Computed values

crystal & symmetry & system & method & remark & result \\
\hline
Bi2InS4I & C2/m & - & r2SCAN & - & volume 27.7 Å³/atom \\
Cu4SbSn & F-43m, No. 216 & Mg on the Sn site, sublattice concentration 1/4 & r2SCAN & - & substitution energy -1.44 eV \\
Ge5Si2Sn & I-4, No. 82 & Al on the Sn site, sublattice concentration 1/5 & optB86b-vdW & doubtful: it includes the strain energy of another functional's geometry & substitution energy 0.03 eV \\
BCoNi & Fdd2, No. 43 & Ga on the Co site, sublattice concentration 1/8 & r2SCAN+rVV10 & doubtful: it includes the strain energy of another functional's geometry & substitution energy 0.53 eV \\